Calculated properties

We ran AM05 on chlorine at the oxygen position in rock-salt OSr (1/16 substitution) (remark: doubtful: the moment doesn't fit the electron count, so bands are partly filled on this k-mesh) and found that its net spin moment of the cell is 0.776 μB and its largest spin moment on one atom is 0.022 μB. We ran DFT-r2SCAN on a neutral missing arsenic atom (site 1 of 4) in ordered GaP0.2As0.8 (space group Cm, no. 8) (30 atoms per supercell) (remark: doubtful) and found that its net spin moment of the cell is 0.331 μB and its largest spin moment on one atom is 0.047 μB. We ran DFT-PBEsol on a neutral missing tin atom (site 1 of 2) in Si5Sn (space group Fmm2, no. 42) (36 atoms per supercell) (remark: doubtful) and found that its net spin moment of the cell is 0.140 μB and its largest spin moment on one atom is 0.013 μB. When niobium at the zirconium position (site 2 of 2) in ordered Hf0.25Zr0.75O2 (space group Pmm2, no. 25) (1/6 substitution) is calculated with DFT-PBEsol, the net spin moment of the cell is 1 μB and the largest spin moment on one atom is 0.693 μB. When mercury at the gallium position in ordered Sc0.75Ga0.25N (space group R-3m, no. 166) (1/4 substitution) is calculated with DFT-PBE (remark: doubtful), the net spin moment of the cell is 0.430 μB and the largest spin moment on one atom is 0.051 μB. When chromium at the tungsten position in ordered W0.5Mo0.5STe (space group P-6m2, no. 187) (1/4 substitution) is calculated with rev-vdW-DF2 (remark: doubtful), the net spin moment of the cell is 0.241 μB and the largest spin moment on one atom is 0.376 μB. We ran DFT-PBEsol on a neutral missing silicon atom (site 3 of 3) in ordered Ge0.25Si0.75O2 (space group Pmmm, no. 47) (36 atoms per supercell) (remark: doubtful: the moment doesn't fit the electron count, so bands are partly filled on this k-mesh) and found that its net spin moment of the cell is 3.377 μB and its largest spin moment on one atom is 0.490 μB. We ran DFT-PBEsol on a neutral missing beryllium atom in wurtzite BeTe (space group P6_3mc, no. 186) (48 atoms per supercell) (remark: doubtful) and found that its net spin moment of the cell is 0.498 μB and its largest spin moment on one atom is 0.030 μB.